Relaxed structures from a DFT study of these cases:
- a Ge vacancy with added 2 H near the interface of pseudomorphic Si0.5Ge0.5 on Si(001)
- a Ge vacancy near the interface of pseudomorphic Si0.5Ge0.5 on Si(001)

They can include metastable forms and reference structures, such as a clean host or a free molecule. Learned potentials proposed many of the starting structures, and made any amorphous part.

A periodic cell (Ge59H2Si180, charge +2), relaxed in r2SCAN:
241
Lattice="12.174 0 0 0 12.174 0 0 0 33.1968" pbc="T T T"
Ge 7.909 0.589 0.691
Si 11.59 1.815 0.68
Si 3.043 3.02 0.736
Si 6.674 4.263 0.675
Ge 10.341 5.468 0.671
Ge 1.827 6.671 0.717
Si 5.457 7.961 0.687
Ge 9.109 9.158 0.702
Ge 0.623 10.308 0.702
Si 4.263 11.571 0.725
Ge 0.02 0.02 2.119
Si 3.648 1.205 2.116
Ge 7.25 2.451 2.109
Ge 10.994 3.631 2.107
Si 2.408 4.822 2.111
Ge 6.07 6.112 2.054
Ge 9.776 7.319 2.134
Si 1.22 8.499 2.128
Si 4.884 9.761 2.094
Si 8.472 10.959 2.132
Si 1.862 0.604 3.519
Si 5.449 1.783 3.51
Ge 9.129 3.035 3.52
Si 0.631 4.254 3.525
Ge 4.23 5.478 3.496
Ge 7.896 6.726 3.532
Si 11.63 7.876 3.52
Ge 3.057 9.149 3.509
Si 6.674 10.351 3.509
Ge 10.315 11.55 3.507
Ge 1.223 2.423 4.945
Ge 4.863 3.619 4.922
Si 0.022 6.067 4.891
Si 3.651 7.311 4.898
Si 7.274 8.561 4.909
Ge 10.982 9.698 4.915
Si 2.458 10.996 4.917
Si 6.066 12.161 4.897
Ge 9.718 1.208 4.995
Ge 8.495 4.872 4.967
Si 7.839 0.597 6.313
Si 3.053 3.046 6.344
Si 6.678 4.217 6.339
Ge 10.399 5.468 6.347
Ge 1.854 6.67 6.303
Ge 5.475 7.897 6.311
Ge 9.12 9.083 6.333
Ge 0.638 10.405 6.345
Si 4.262 11.588 6.287
Si 11.574 1.807 6.369
Ge 3.644 1.216 7.748
Si 7.23 2.399 7.684
Si 10.992 3.619 7.726
Si 2.498 4.859 7.705
Ge 4.841 9.774 7.718
Ge 8.536 10.987 7.735
Si 12.17 0.033 7.79
Ge 6.092 6.04 7.766
Si 9.722 7.27 7.766
Ge 1.199 8.511 7.751
Ge 9.092 2.98 9.019
Si 5.477 1.853 9.142
Ge 0.678 4.255 9.093
Si 7.947 6.661 9.142
Si 10.375 11.545 9.15
Si 1.801 0.637 9.16
Si 4.252 5.442 9.152
Ge 11.527 7.89 9.203
Ge 3.025 9.162 9.198
Ge 6.705 10.343 9.166
Ge 9.723 1.204 10.541
Si 4.831 3.636 10.533
Ge 8.536 4.802 10.51
Si 0.054 6.032 10.55
Si 2.376 11.026 10.542
Ge 6.097 0.048 10.573
Si 1.244 2.462 10.552
Ge 3.658 7.27 10.58
Ge 7.325 8.462 10.575
Si 10.905 9.749 10.569
Ge 11.465 2.207 11.912
Si 3.035 3.076 11.947
Ge 6.676 4.183 11.946
Ge 10.521 5.055 11.895
Si 7.945 0.557 11.996
Si 1.809 6.691 11.963
Si 5.499 7.866 11.973
Si 9.177 9.03 11.977
Ge 0.528 10.522 11.952
Ge 4.203 11.61 11.953
Si 3.608 1.276 13.344
Ge 9.789 7.06 13.325
Ge 1.179 8.574 13.324
Ge 4.875 9.723 13.328
Si 8.572 10.89 13.341
Si 12.045 0.248 13.353
Si 7.293 2.362 13.37
Si 2.459 4.9 13.358
Ge 6.082 6.055 13.404
H 10.117 3.42 14.022
H 11.752 3.953 14.015
Ge 1.779 0.655 14.722
Si 10.338 11.59 14.733
Ge 5.442 1.817 14.77
Si 0.743 4.329 14.835
Si 4.238 5.462 14.789
Si 7.942 6.62 14.774
Ge 11.54 7.925 14.781
Ge 3.052 9.089 14.781
Ge 6.733 10.363 14.759
Si 8.969 3.019 14.856
Si 10.929 9.79 16.143
Ge 9.685 1.196 16.189
Ge 1.228 2.476 16.223
Si 4.854 3.67 16.175
Si 8.473 4.857 16.21
Ge 0.028 6.103 16.228
Si 3.65 7.26 16.185
Ge 7.327 8.475 16.159
Ge 2.407 10.97 16.167
Si 6.065 12.167 16.18
Si 5.463 7.891 17.546
Si 9.152 9.148 17.547
Si 0.566 10.35 17.547
Si 7.857 0.587 17.582
Si 11.537 1.837 17.569
Si 3.084 3.056 17.59
Si 6.659 4.268 17.566
Si 10.319 5.456 17.555
Si 1.863 6.714 17.604
Si 4.266 11.57 17.555
Si 12.15 0.005 18.912
Si 3.656 1.215 18.929
Si 7.274 2.437 18.921
Si 10.931 3.653 18.932
Si 2.44 4.873 18.946
Si 6.064 6.089 18.933
Si 9.739 7.308 18.902
Si 1.206 8.542 18.924
Si 4.856 9.731 18.901
Si 8.495 10.945 18.925
Si 1.815 0.608 20.271
Si 5.47 1.825 20.3
Si 9.106 3.041 20.283
Si 0.597 4.26 20.28
Si 4.256 5.483 20.308
Si 7.909 6.704 20.269
Si 11.559 7.909 20.277
Si 3.037 9.143 20.28
Si 6.677 10.334 20.282
Si 10.329 11.568 20.277
Si 9.719 1.217 21.642
Si 1.202 2.434 21.636
Si 8.506 4.877 21.636
Si 12.164 6.088 21.642
Si 3.635 7.317 21.648
Si 7.29 8.517 21.643
Si 10.941 9.739 21.633
Si 2.424 10.966 21.641
Si 6.076 12.167 21.644
Si 4.858 3.653 21.657
Si 7.903 0.604 23.005
Si 11.552 1.826 22.997
Si 3.028 3.043 23.003
Si 6.69 4.265 23.006
Si 10.336 5.479 22.997
Si 1.814 6.7 23.004
Si 5.468 7.913 23.006
Si 9.12 9.13 23
Si 0.596 10.349 22.995
Si 4.251 11.568 23.004
Si 12.159 0.002 24.358
Si 3.639 1.222 24.362
Si 7.295 2.436 24.361
Si 10.943 3.655 24.358
Si 2.42 4.873 24.361
Si 6.073 6.089 24.366
Si 9.726 7.306 24.36
Si 1.2 8.527 24.361
Si 4.857 9.743 24.362
Si 8.51 10.955 24.364
Si 1.815 0.611 25.718
Si 5.47 1.828 25.719
Si 9.124 3.042 25.721
Si 0.596 4.265 25.72
Si 4.249 5.476 25.722
Si 7.904 6.695 25.722
Si 11.552 7.916 25.722
Si 3.032 9.132 25.717
Si 6.685 10.347 25.721
Si 10.338 11.565 25.722
Si 6.075 0.003 27.078
Si 9.73 1.219 27.084
Si 1.207 2.441 27.078
Si 4.86 3.652 27.081
Si 8.511 4.869 27.082
Si 12.16 6.092 27.082
Si 3.636 7.306 27.076
Si 7.291 8.522 27.081
Si 10.943 9.743 27.084
Si 2.423 10.962 27.075
Si 7.902 0.609 28.439
Si 11.563 1.827 28.44
Si 3.037 3.045 28.438
Si 6.689 4.256 28.442
Si 10.339 5.477 28.442
Si 1.816 6.699 28.44
Si 5.465 7.906 28.433
Si 9.117 9.133 28.442
Si 0.603 10.352 28.435
Si 4.251 11.566 28.434
Si 0.004 0.006 29.8
Si 3.642 1.22 29.798
Si 7.292 2.431 29.806
Si 10.952 3.653 29.802
Si 2.43 4.875 29.798
Si 6.07 6.083 29.797
Si 9.72 7.305 29.798
Si 1.208 8.533 29.797
Si 4.857 9.737 29.786
Si 8.51 10.964 29.802
Si 11.553 7.917 31.145
Si 6.677 10.348 31.15
Si 10.351 11.571 31.148
Si 1.833 0.604 31.17
Si 5.463 1.827 31.166
Si 9.129 3.035 31.158
Si 0.616 4.252 31.157
Si 4.254 5.476 31.169
Si 7.893 6.694 31.157
Si 3.041 9.132 31.154
Si 9.763 1.222 32.521
Si 1.233 2.436 32.535
Si 4.841 3.649 32.539
Si 8.48 4.856 32.504
Si 12.171 6.093 32.487
Si 3.658 7.318 32.518
Si 7.269 8.524 32.51
Si 10.947 9.748 32.5
Si 2.465 10.959 32.529
Si 6.051 12.167 32.515

A periodic cell (Ge59H2Si180), relaxed in r2SCAN:
241
Lattice="12.174 0 0 0 12.174 0 0 0 33.1968" pbc="T T T"
Ge 7.914 0.611 0.703
Si 11.595 1.833 0.687
Si 3.051 3.037 0.745
Si 6.682 4.284 0.693
Ge 10.349 5.486 0.684
Ge 1.838 6.684 0.732
Si 5.469 7.978 0.706
Ge 9.12 9.176 0.716
Ge 0.63 10.325 0.71
Si 4.272 11.586 0.739
Ge 0.035 0.038 2.12
Si 3.665 1.226 2.125
Ge 7.263 2.47 2.123
Ge 11.007 3.645 2.113
Si 2.427 4.834 2.128
Ge 6.09 6.133 2.078
Ge 9.794 7.336 2.145
Si 1.233 8.517 2.136
Si 4.9 9.781 2.112
Si 8.489 10.981 2.139
Si 1.872 0.639 3.522
Si 5.459 1.812 3.532
Ge 9.139 3.066 3.534
Si 0.637 4.28 3.534
Ge 4.243 5.496 3.517
Si 11.643 7.905 3.534
Ge 3.059 9.176 3.519
Si 6.691 10.39 3.525
Ge 10.329 11.582 3.515
Ge 7.915 6.765 3.555
Si 6.097 0.024 4.92
Si 0.036 6.091 4.901
Si 3.654 7.334 4.905
Si 7.309 8.611 4.926
Ge 11.006 9.735 4.919
Si 2.477 11.037 4.915
Ge 9.745 1.237 5.001
Ge 1.238 2.452 4.954
Ge 4.884 3.639 4.959
Ge 8.514 4.899 4.977
Si 7.876 0.644 6.341
Ge 1.858 6.688 6.322
Ge 5.479 7.943 6.286
Ge 0.655 10.463 6.344
Si 4.276 11.63 6.292
Si 11.591 1.849 6.388
Si 3.054 3.08 6.372
Si 6.71 4.243 6.37
Ge 10.408 5.51 6.361
Ge 9.147 9.16 6.36
Si 7.305 2.437 7.733
Si 11.009 3.659 7.741
Ge 6.081 6.09 7.734
Ge 1.224 8.568 7.729
Ge 4.87 9.812 7.708
Si 0.024 0.082 7.811
Ge 3.672 1.248 7.763
Si 2.478 4.873 7.753
Si 9.732 7.324 7.758
Ge 8.599 11.07 7.792
Si 5.523 1.882 9.141
Ge 9.166 3.04 9.117
Si 4.265 5.465 9.147
Si 7.909 6.746 9.094
Si 1.834 0.656 9.185
Ge 0.652 4.261 9.167
Ge 11.544 7.97 9.161
Ge 3.052 9.18 9.182
Ge 6.72 10.406 9.155
Si 10.429 11.678 9.246
Si 4.895 3.662 10.516
Ge 8.497 4.93 10.467
Si 0.055 6.137 10.519
Si 2.429 11.027 10.545
Ge 6.155 0.096 10.584
Si 1.293 2.453 10.614
Ge 3.669 7.282 10.575
Ge 7.318 8.528 10.559
Si 10.929 9.805 10.566
Ge 9.877 1.364 10.744
Ge 10.35 5.596 11.833
Si 3.13 3.056 11.922
Ge 6.705 4.243 11.949
Ge 0.601 10.407 11.94
Si 7.987 0.656 12.028
Si 1.826 6.648 11.951
Si 5.499 7.893 11.959
Si 9.127 9.205 11.955
Ge 4.254 11.62 11.953
Ge 11.787 2.09 12.289
H 10.705 4.362 12.651
Si 2.422 4.813 13.311
Ge 9.668 7.349 13.35
Ge 1.208 8.493 13.327
Ge 4.891 9.727 13.334
Si 0.012 0.018 13.42
Si 3.657 1.259 13.354
Si 7.333 2.437 13.382
Ge 6.036 6.074 13.396
Si 8.567 10.992 13.361
H 10.236 3.48 14.199
Si 0.544 3.973 14.449
Ge 1.874 0.544 14.771
Ge 5.486 1.821 14.776
Si 4.187 5.418 14.771
Si 7.886 6.641 14.779
Ge 11.538 7.888 14.777
Ge 3.066 9.044 14.774
Ge 6.738 10.368 14.763
Si 10.372 11.536 14.758
Si 9.011 3.028 14.899
Ge 12.114 5.853 15.981
Ge 1.197 2.42 16.137
Ge 9.701 1.16 16.193
Si 4.834 3.647 16.166
Si 8.436 4.858 16.212
Si 3.626 7.205 16.169
Ge 7.297 8.471 16.178
Si 10.939 9.735 16.171
Ge 2.46 10.885 16.214
Si 6.077 12.157 16.191
Si 3.043 3.025 17.542
Si 10.31 5.41 17.514
Si 1.769 6.583 17.464
Si 5.428 7.86 17.548
Si 7.868 0.558 17.584
Si 11.551 1.795 17.559
Si 6.629 4.251 17.563
Si 9.142 9.108 17.556
Si 0.571 10.307 17.555
Si 4.289 11.535 17.578
Si 3.638 1.193 18.906
Si 7.273 2.414 18.91
Si 10.926 3.615 18.91
Si 2.41 4.834 18.901
Si 6.05 6.064 18.932
Si 9.746 7.26 18.884
Si 1.175 8.436 18.853
Si 4.858 9.691 18.917
Si 8.499 10.913 18.929
Si 12.159 12.142 18.913
Si 3.004 9.076 20.236
Si 1.812 0.579 20.268
Si 5.456 1.805 20.277
Si 9.104 3.014 20.273
Si 0.584 4.229 20.265
Si 4.226 5.454 20.282
Si 7.909 6.665 20.255
Si 11.553 7.868 20.264
Si 6.679 10.297 20.286
Si 10.33 11.539 20.275
Si 9.719 1.191 21.635
Si 1.2 2.407 21.629
Si 4.848 3.629 21.639
Si 8.507 4.846 21.631
Si 12.162 6.053 21.635
Si 3.627 7.282 21.633
Si 7.301 8.48 21.639
Si 10.946 9.706 21.623
Si 2.413 10.913 21.611
Si 6.069 12.143 21.628
Si 7.894 0.583 22.994
Si 11.548 1.805 22.993
Si 3.022 3.021 22.995
Si 6.68 4.242 22.993
Si 10.334 5.455 22.995
Si 1.808 6.674 22.999
Si 5.464 7.885 22.99
Si 9.124 9.104 22.995
Si 0.593 10.323 22.988
Si 4.24 11.531 22.98
Si 3.637 1.19 24.346
Si 4.861 9.717 24.349
Si 7.293 2.415 24.352
Si 10.946 3.633 24.358
Si 2.423 4.85 24.359
Si 6.074 6.066 24.359
Si 9.733 7.283 24.36
Si 1.204 8.504 24.357
Si 8.513 10.934 24.354
Si 12.162 12.154 24.352
Si 1.814 0.596 25.713
Si 5.465 1.807 25.709
Si 9.119 3.027 25.717
Si 0.597 4.25 25.72
Si 4.25 5.46 25.719
Si 7.904 6.68 25.718
Si 11.555 7.901 25.724
Si 3.035 9.116 25.712
Si 6.685 10.33 25.714
Si 10.337 11.551 25.718
Si 9.734 1.206 27.082
Si 1.213 2.427 27.078
Si 4.865 3.635 27.077
Si 8.516 4.855 27.081
Si 12.168 6.079 27.086
Si 3.644 7.293 27.076
Si 7.298 8.509 27.079
Si 10.949 9.731 27.084
Si 2.431 10.948 27.073
Si 6.08 12.161 27.073
Si 7.903 0.602 28.439
Si 11.564 1.822 28.441
Si 3.04 3.04 28.441
Si 6.69 4.248 28.443
Si 10.341 5.471 28.444
Si 1.822 6.695 28.445
Si 5.47 7.901 28.435
Si 9.12 9.127 28.445
Si 0.608 10.347 28.437
Si 4.255 11.561 28.436
Si 0.012 0.002 29.803
Si 3.652 1.216 29.802
Si 7.299 2.426 29.81
Si 10.961 3.649 29.807
Si 2.441 4.872 29.805
Si 6.08 6.079 29.801
Si 9.73 7.3 29.804
Si 1.219 8.53 29.803
Si 4.868 9.732 29.791
Si 8.517 10.959 29.805
Si 1.838 0.61 31.176
Si 5.467 1.833 31.175
Si 9.131 3.041 31.164
Si 0.621 4.259 31.164
Si 4.261 5.484 31.178
Si 7.899 6.698 31.166
Si 11.561 7.921 31.153
Si 3.051 9.137 31.164
Si 6.684 10.352 31.159
Si 10.355 11.577 31.154
Si 9.772 1.228 32.526
Si 1.244 2.442 32.541
Si 8.492 4.862 32.515
Si 0.012 6.098 32.498
Si 3.674 7.326 32.533
Si 7.282 8.53 32.522
Si 10.958 9.753 32.505
Si 2.478 10.965 32.537
Si 6.062 12.172 32.523
Si 4.855 3.658 32.55

A periodic cell (Ge59H2Si180, charge -1, net moment 1 μB), relaxed in r2SCAN:
241
Lattice="12.174 0 0 0 12.174 0 0 0 33.1968" pbc="T T T"
Ge 7.913 0.593 0.706
Si 11.593 1.815 0.691
Si 3.049 3.022 0.744
Si 6.678 4.264 0.684
Ge 10.349 5.468 0.682
Ge 1.838 6.668 0.73
Si 5.471 7.963 0.702
Ge 9.123 9.158 0.715
Ge 0.633 10.308 0.718
Si 4.272 11.571 0.74
Ge 0.031 0.018 2.128
Si 3.661 1.208 2.125
Ge 7.259 2.453 2.121
Ge 11.003 3.626 2.115
Si 2.422 4.816 2.127
Ge 6.082 6.106 2.065
Ge 9.793 7.313 2.143
Si 1.239 8.493 2.141
Si 4.902 9.761 2.11
Si 8.491 10.958 2.138
Si 1.873 0.612 3.527
Si 5.455 1.793 3.53
Ge 9.135 3.039 3.536
Si 0.635 4.255 3.534
Ge 4.24 5.474 3.515
Ge 7.907 6.721 3.538
Si 11.645 7.874 3.531
Ge 3.073 9.142 3.526
Si 6.695 10.358 3.522
Ge 10.326 11.55 3.524
Si 6.101 -0.001 4.906
Si 0.035 6.061 4.904
Si 3.669 7.3 4.925
Si 7.295 8.553 4.906
Ge 11.002 9.692 4.92
Si 2.479 11 4.913
Ge 9.736 1.209 5.003
Ge 1.236 2.425 4.955
Ge 4.876 3.62 4.957
Ge 8.512 4.87 4.98
Si 7.864 0.618 6.344
Ge 1.859 6.658 6.324
Ge 5.502 7.888 6.32
Ge 9.129 9.069 6.33
Ge 0.659 10.407 6.341
Si 4.289 11.59 6.275
Si 11.587 1.814 6.385
Si 3.05 3.056 6.375
Si 6.702 4.218 6.37
Ge 10.409 5.471 6.365
Ge 3.689 1.208 7.735
Si 7.289 2.422 7.739
Si 11.008 3.62 7.744
Ge 4.869 9.776 7.706
Ge 8.555 10.97 7.716
Si 0.02 0.028 7.782
Si 2.476 4.85 7.76
Ge 6.133 6.039 7.797
Si 9.734 7.269 7.78
Ge 1.211 8.515 7.753
Si 1.853 0.607 9.135
Ge 9.146 3.04 9.114
Si 10.386 11.518 9.124
Si 5.502 1.866 9.152
Ge 0.641 4.256 9.173
Si 4.267 5.443 9.157
Si 7.986 6.643 9.192
Ge 11.543 7.877 9.202
Ge 3.05 9.152 9.179
Ge 6.716 10.357 9.158
Ge 9.743 1.15 10.513
Si 1.311 2.401 10.527
Si 4.865 3.647 10.546
Si 2.411 10.997 10.536
Ge 6.123 0.06 10.578
Si 0.006 6.06 10.615
Ge 3.687 7.272 10.577
Ge 7.342 8.485 10.57
Si 10.925 9.74 10.553
Ge 8.692 4.872 10.659
Ge 11.646 1.738 11.867
Ge 6.719 4.235 11.944
Si 1.84 6.649 11.936
Ge 0.589 10.366 11.937
Ge 4.222 11.61 11.948
Si 7.955 0.618 12.006
Si 3.061 3.064 11.952
Si 5.511 7.885 11.967
Si 9.145 9.162 11.969
Ge 10.607 5.269 12.243
H 11.234 3.023 12.593
Si 3.638 1.267 13.345
Si 2.394 4.859 13.348
Ge 9.729 7.287 13.332
Ge 1.209 8.477 13.331
Ge 4.886 9.728 13.332
Si 8.562 10.971 13.349
Si 7.334 2.426 13.369
Ge 6.062 6.073 13.409
Si 12.153 12.161 13.38
H 10.271 3.421 14.176
Si 0.435 4.338 14.545
Ge 1.806 0.656 14.735
Ge 5.474 1.838 14.763
Si 4.189 5.457 14.766
Si 7.921 6.674 14.771
Ge 11.519 7.975 14.803
Ge 3.049 9.093 14.777
Ge 6.728 10.385 14.762
Si 10.342 11.578 14.753
Si 9.02 3.041 14.873
Ge 1.121 2.572 16.068
Ge 12.168 6.06 16.135
Si 6.065 0.008 16.185
Ge 9.683 1.196 16.196
Si 4.832 3.68 16.158
Si 8.471 4.887 16.19
Si 3.636 7.257 16.175
Ge 7.307 8.495 16.176
Si 10.934 9.81 16.181
Ge 2.421 10.975 16.18
Si 11.544 1.853 17.542
Si 3.005 3.07 17.507
Si 6.647 4.284 17.541
Si 10.314 5.471 17.538
Si 5.439 7.9 17.548
Si 7.854 0.586 17.582
Si 1.817 6.701 17.55
Si 9.141 9.151 17.558
Si 0.569 10.373 17.561
Si 4.263 11.58 17.56
Si 12.158 0.032 18.909
Si 3.624 1.247 18.887
Si 7.27 2.45 18.903
Si 10.924 3.66 18.912
Si 2.421 4.876 18.906
Si 6.059 6.094 18.923
Si 9.736 7.308 18.901
Si 1.196 8.532 18.901
Si 4.849 9.738 18.907
Si 8.493 10.95 18.933
Si 1.814 0.625 20.267
Si 5.448 1.843 20.265
Si 9.101 3.05 20.27
Si 0.589 4.268 20.263
Si 4.237 5.484 20.282
Si 7.901 6.706 20.264
Si 11.554 7.915 20.271
Si 3.02 9.142 20.268
Si 6.67 10.337 20.283
Si 10.33 11.583 20.27
Si 6.064 0.008 21.624
Si 9.716 1.227 21.635
Si 1.201 2.446 21.631
Si 4.852 3.66 21.641
Si 8.505 4.88 21.631
Si 12.163 6.091 21.634
Si 3.632 7.315 21.633
Si 7.289 8.518 21.642
Si 10.943 9.748 21.625
Si 2.419 10.97 21.63
Si 7.892 0.611 22.991
Si 11.549 1.834 22.992
Si 3.025 3.051 22.997
Si 6.683 4.268 22.996
Si 10.335 5.483 22.992
Si 1.811 6.702 22.998
Si 5.461 7.913 22.997
Si 9.12 9.136 22.993
Si 0.594 10.357 22.991
Si 4.245 11.573 22.993
Si 12.16 0.008 24.354
Si 3.639 1.224 24.356
Si 7.294 2.439 24.355
Si 10.946 3.659 24.357
Si 2.424 4.877 24.36
Si 6.074 6.09 24.361
Si 9.73 7.309 24.356
Si 1.203 8.531 24.355
Si 4.858 9.745 24.353
Si 8.508 10.961 24.355
Si 1.814 0.615 25.716
Si 5.468 1.829 25.716
Si 9.122 3.044 25.718
Si 0.598 4.269 25.72
Si 4.251 5.479 25.722
Si 7.906 6.697 25.718
Si 11.555 7.919 25.72
Si 3.033 9.135 25.714
Si 6.685 10.348 25.716
Si 10.336 11.57 25.718
Si 6.08 0.002 27.076
Si 9.733 1.22 27.084
Si 1.212 2.443 27.08
Si 4.865 3.652 27.082
Si 8.516 4.869 27.081
Si 12.167 6.094 27.084
Si 3.643 7.308 27.076
Si 7.297 8.523 27.079
Si 10.947 9.745 27.083
Si 2.428 10.963 27.074
Si 7.904 0.609 28.441
Si 11.565 1.829 28.443
Si 3.04 3.046 28.442
Si 6.692 4.256 28.445
Si 10.343 5.478 28.444
Si 1.822 6.702 28.444
Si 5.471 7.908 28.436
Si 9.121 9.133 28.445
Si 0.607 10.354 28.437
Si 4.254 11.567 28.437
Si 0.011 0.005 29.805
Si 3.649 1.218 29.802
Si 7.298 2.429 29.81
Si 10.959 3.652 29.807
Si 2.439 4.875 29.804
Si 6.079 6.083 29.802
Si 9.729 7.304 29.804
Si 1.217 8.533 29.802
Si 4.867 9.736 29.791
Si 8.518 10.962 29.807
Si 1.837 0.605 31.178
Si 5.466 1.826 31.173
Si 9.132 3.035 31.164
Si 0.621 4.253 31.164
Si 4.261 5.479 31.177
Si 7.9 6.695 31.165
Si 11.562 7.917 31.153
Si 3.05 9.133 31.164
Si 6.685 10.348 31.159
Si 10.357 11.571 31.157
Si 9.77 1.219 32.529
Si 1.239 2.434 32.542
Si 4.85 3.646 32.545
Si 8.49 4.854 32.513
Si 0.01 6.09 32.497
Si 3.672 7.318 32.531
Si 7.283 8.522 32.521
Si 10.961 9.745 32.508
Si 2.476 10.957 32.539
Si 6.061 12.163 32.524
